DFT results

Crystal	Case	Theory	Remark	Result
amorphous SiO₂ surface bearing 4.1 OH groups per nm²	reaction O-H* + SiH(NMe2)3 → O-SiH(NMe2)2* + HNMe2 (SiH(NMe2)3 = tris(dimethylamino)silane), slab cell with a surface area of 1.45 nm²	rev-vdW-DF2//r2SCAN+rVV10	r2SCAN+rVV10 missed its lab check on barriers; one patch of a glass that a learned potential made; the slab has a lower form	activation barrier (from the adsorbed state) 0.65 eV; transition-state energy (relative to the separated reactants) -0.55 eV
NH₂/NH-terminated β-Si₃N₄(0001) (6.0 NH₂ nm⁻², 6.0 NH nm⁻²)	reaction N-SiH2Cl* + NH3 → N-SiH2(NH2)* + HCl (co-reactant's ligand exchange; following N-H* + SiH2Cl2 → N-SiH2Cl* + HCl; the grafted Si is bonded to one NH of the surface), lateral cell area of 1.50 nm²	rev-vdW-DF2//r2SCAN+rVV10	r2SCAN+rVV10 missed its lab check on barriers	activation barrier (from the adsorbed state) 0.53 eV; transition-state energy (relative to the separated reactants) 0.24 eV; reverse barrier (from an intermediate) 0.30 eV; overall barrier (largest rise from any state to a later one, desorption included) 0.88 eV